Calculated properties

[r2SCAN meta-GGA] nickel aluminum silicide Ni15Al4Si (space group P4/mmm, no. 123): incompressibility = 209 GPa
[r2SCAN meta-GGA] intermetallic HfNbSn (space group P4/nmm, no. 129): mean net atomic charge of Hf from Bader analysis = 1.25 e, mean net atomic charge of Nb from Bader analysis = 0.36 e, mean net atomic charge of Sn from Bader analysis = -1.61 e
[r2SCAN meta-GGA] intermetallic Ba2Sr9Ca (space group P4/mmm, no. 123): Ba-site field-gradient asymmetry parameter = 0.00
[r2SCAN meta-GGA] strontium palladium phosphide SrPd5P2 (space group Immm, no. 71): Pd 4d orbital occupancy per atom = 9.3, centre of gravity of the occupied Pd 4d states with respect to the Fermi energy = -3.27 eV, P 3p orbital occupancy per atom = 3.7, centre of gravity of the occupied P 3p states with respect to the Fermi energy = -4.67 eV
[HSE06 hybrid DFT] C2H5KN3O3PS2 (space group P-1, no. 2): calculated Eg = 4.70 eV
[r2SCAN+rVV10] rubidium thallium technetium chloride RbTlTcCl6 (space group P-31c, no. 163): mean atomic volume = 30.0 Å³ per atom
[r2SCAN meta-GGA] Lu2CrH6 (space group Fm-3m): mean net atomic charge of Lu from Bader analysis = 1.78 e, mean net atomic charge of Cr from Bader analysis = 0.31 e, mean net atomic charge of H from Bader analysis = -0.64 e
[r2SCAN+rVV10] TlCeS2Cl (space group P2_1/m, no. 11): Ce–Cl nearest-neighbor distance = 2.61 Å, Ce–S nearest-neighbor distance = 2.68 Å, Tl–S nearest-neighbor distance = 3.20 Å